Q: What does DFT-r2SCAN give for PbSiGe2 (No. 25) (ε_biax = +0.75% in the (001) plane)?
A: The a-axis length is 4.202 Å, the unit cell dimension b is 4.205 Å, the unit-cell edge length c is 11.95 Å, the mass density is 5.987 g cm⁻³, the avg. NN distance rNN is 2.524 Å and the d_min(Si–first shell) is 2.466 Å.

Task: estimate the DFT-r2SCAN result for Ag3Al5 (No. 8) (ε_biax = -2% in the (001) plane).
Answer: a-axis length 17.55 Å, unit cell dimension b 2.864 Å, unit-cell edge length c 5.112 Å, mass density 5.955 g cm⁻³, avg. NN distance rNN 2.711 Å and d_min(Ag–first shell) 2.687 Å

Task: estimate the DFT-r2SCAN result for Ti3Mo2C2N3 (No. 160) (at a pressure of 12 GPa).
Answer: a-axis length 2.984 Å, unit-cell edge length c 37.34 Å, mass density 6.946 g cm⁻³, avg. NN distance rNN 2.099 Å, d_min(Mo–first shell) 2.108 Å and longest Mo–neighbour distance in the first coordination sphere 2.224 Å

Task: estimate the HSE06+D3 result for IF5 (No. 36) (at a pressure of 3 GPa).
Answer: a-axis length 6.271 Å, unit cell dimension b 6.692 Å, unit-cell edge length c 8.218 Å, mass density 4.273 g cm⁻³, avg. NN distance rNN 1.861 Å and d_min(I–first shell) 1.813 Å
In the lab, IF5 (C2/c) at ambient pressure shows a density of 3.678 g/cm³ (273.15 K).

Q: What does DFT-r2SCAN give for Ir3CuAl6 (No. 156) (ε_biax = -1% in the (0001) plane)?
A: The a-axis length is 4.122 Å, the unit-cell edge length c is 10.32 Å, the mass density is 8.770 g cm⁻³, the avg. NN distance rNN is 2.489 Å, the d_min(Al–first shell) is 2.434 Å and the longest Al–neighbour distance in the first coordination sphere is 3.134 Å.

Q: What does DFT-r2SCAN give for Sr2HfSnO6 (No. 123)?
A: The a-axis length is 4.095 Å, the unit-cell edge length c is 8.140 Å, the mass density is 6.916 g cm⁻³ and the avg. NN distance rNN is 2.205 Å.

Q: What does DFT-r2SCAN give for Rh3Ru5 (No. 10) (at a pressure of 6 GPa)?
A: The a-axis length is 4.627 Å, the unit cell dimension b is 2.660 Å, the unit-cell edge length c is 8.843 Å, the mass density is 12.61 g cm⁻³, the avg. NN distance rNN is 2.655 Å and the d_min(Ru–first shell) is 2.647 Å.

Q: What does DFT-r2SCAN give for Cd5Zn2Se3Te4 (R3m)?
A: The a-axis length is 4.417 Å, the unit-cell edge length c is 75.88 Å, the mass density is 5.595 g cm⁻³, the avg. NN distance rNN is 2.660 Å, the d_min(Te–first shell) is 2.642 Å and the longest Te–neighbour distance in the first coordination sphere is 2.837 Å.